Computed values

GeSiN2O (Cm) was studied in HSE06@PBE, where its calculated widest gap near the Fermi level equals 4.926 eV and its calculated gap between filled and empty levels equals 4.926 eV. Within PBE+D3(BJ), ZrPtS2Se2 (Pm) is found to have a formation energy of -0.90 eV per atom. Within DFT-r2SCAN, CuNi3 (Pm-3m) is found to have a calculated band gap of 0.00 eV. Within DFT (LDA), a slab model of the (110) surface of AlAs (~12 Å thick, outermost As replaced by P) is found to have an electron affinity of 4.43 eV. Ba2SrCaTi4O12 (Imm2) was studied in HSEsol (remark: doubtful: it includes the strain energy of another functional's geometry), where its energy of mixing from BaSrTi2O6 and BaCaTi2O6 in the Cm structure equals 0.771 meV/atom. CaMg3F8 (Pm-3m) was studied in DFT-PBE, where its density equals 3.235 g/cm³, its mean distance to the nearest neighbour equals 2.212 Å, its lattice constant a equals 5.143 Å, its mean distance from Ca to its 8 nearest neighbours equals 2.297 Å and its mean distance from Mg to its 8 nearest neighbours equals 2.205 Å. Within DFT (LDA), Ta3NbO10 (Pm) is found to have a volume of 16.6 Å³ per atom. A sheet of HfSnSe4 was studied in DFT-PBE, where its work function equals 6.10 eV. Within PBE+D3(BJ), an ultrathin sheet of InGaSe2 (R3m) (1 ML) is found to have a mean distance to the nearest neighbour of 2.575 Å, a height between the outermost atoms of 5.129 Å and a lattice constant a of 3.897 Å. The (11-20) surface of GeSiCSn (R3m) (3.7 Å film) was studied in PET-OMAD-S (machine-learned potential), where its surface energy equals 1.01 J/m². Within DFT (LDA), a neutral Mo vacancy in 2H-MoS2 (P63/mmc) (under +2.4% of biaxial strain in the (0001) plane, 24-atom cell) (remark: doubtful: the moment doesn't fit the electron count, so bands are partly filled on this k-mesh) is found to have a net spin moment of the cell of 1.209 μB and a largest spin moment on one atom of 0.185 μB. The neutral Al vacancy (site 2 of 2) in Ga3Al2N5 (R3m) (40 atoms per supercell, pure elements as reference) was studied in DFT-PBEsol (remark: doubtful: two programs disagree under PBEsol), where its formation energy equals 8.91 eV. Within PBE+D3, GaAl2Sb2As (1 0 0) (Imm2) (8.6 Å thick) is found to have an ionization energy of 4.80 eV. Ca2Ti2MnO8 (C2/m) was studied in DFT-PBEsol, where its Poisson's ratio (Hill average) equals 0.318, its longitudinal speed of sound in a polycrystal equals 7.412 km/s, its transverse speed of sound in a polycrystal equals 3.832 km/s and its elastic Debye temperature equals 561.0 K. Within DFT-PBEsol, hexagonal Rb3Sb (0001) (11.1 Å thick) is found to have a calculated smallest direct gap of 0.477 eV. Measurements on Rb3Sb (cubic, Li3Bi type, Fm-3m) find a band gap of 1.0 eV (p-type). Within HSE06@PBE, Li2NbAsO6 (R3) is found to have a calculated widest gap near the Fermi level of 4.815 eV and a calculated gap between filled and empty levels of 4.815 eV. Within DFT-PBEsol, GaSb-I (remark: doubtful: the smearing may have much effect on the result) is found to have a bulk modulus of 47 GPa. When GaSb (F-43m) is measured, the bulk modulus is 56 GPa (zincblende). Within SevenNet-l3i5 (machine-learned potential), a Mn-for-Ru substitution in RuPd2NiGe2 (P-4m2) (substitution level 1/4) is found to have a substitution energy of -0.12 eV. Within DFT-PBEsol, TiTaC (11-20) (P3m1) (10.7 Å thick) is found to have a work function of 3.47 eV. w-InN (10-10) (6.1 Å thick) was studied in CHGNet 0.3.0 (machine-learned potential), where its surface energy equals 0.65 J/m². Within DFT-PBEsol, TiNbO4 (0 1 0) (Pnc2) (7.0 Å thick) is found to have a magnetic moment of 0.00 μB per atom. GeTe (0 0 1) (Pnma) (8.5 Å thick) was studied in DFT (LDA) (remark: doubtful: it includes the strain energy of another functional's geometry), where its surface energy equals 0.44 J/m². Within MS2, MnBi (11-20) (P6_3/mmc) (8.4 Å thick) is found to have a work function of 4.20 eV. Within DFT-PBE, neutral O in an interstitial position in HfTi2C3 (P-3m1) (calculated in a cell of 24 atoms) is found to have a density of states within about 0.4 eV of the Fermi level of 0.180 states/eV per atom.